Simulation summary

With r2SCAN, we obtain for Y on Al's site next to a vacancy of Al in wurtzite AlN (P63mc) (net spin 2 μB at charge +1 and 3 μB at charge 0, in a metastable form at charge +1) (remark: the same atoms are lower as another defect; may be a broken-symmetry spin state; the spin is unsure; such barriers missed their lab check, and real ones can be far lower) a height of the crossing point above the initial-state minimum in the configuration coordinate diagram, hole capture at q = 0 of 0.02 eV and a nonradiative hole capture barrier in the Marcus approximation, charge state 0 before capture of 0.02 eV.
With HISS, we obtain for the point defect Sr_Hf in m-HfO₂ (μ_tot(q = +2) = 2 μB, μ_tot(q = +1) = 1 μB, q = +2 in a metastable atomic configuration) (remark: the host also self-traps holes; from an extrapolated curve; such barriers missed their lab check, and real ones can be far lower) a height of the crossing point above the initial-state minimum in the configuration coordinate diagram, hole capture at q = +1 of 0.07 eV and a nonradiative hole capture barrier in the Marcus approximation, charge state +1 before capture of 0.08 eV.